First-principles data

crystal  space group  system  theory  remark  result
BP  F-43m  interstitial Frank partial, Burgers vector 1/3⟨111⟩, line along ⟨110⟩, fault plane (111), lowest core structure found, dipole array with cores 16 Å apart  dielectric-dependent r2SCAN hybrid on r2SCAN geometries  the same calculation in HSE06 missed its lab check; the cell has little or no gap, so it may not be converged  highest filled level above the bulk valence band (over both cores, with a bulk gap of 2.0 eV) 1.12 eV; lowest empty level above the bulk valence band (over both cores, with a bulk gap of 2.0 eV) 1.49 eV
Ge  Fd-3m  perfect screw dislocation, Burgers vector 1/2⟨110⟩, line along ⟨110⟩, core structure: shuffle set, in the middle of a six-membered ring, dipole array with cores 19 Å apart  HSE06 on r2SCAN geometries  this method missed its lab check; the cell has little or no gap, so it may not be converged  highest filled level above the bulk valence band (with a bulk gap of 0.77 eV) 0.20 eV; lowest empty level above the bulk valence band (with a bulk gap of 0.77 eV) 0.31 eV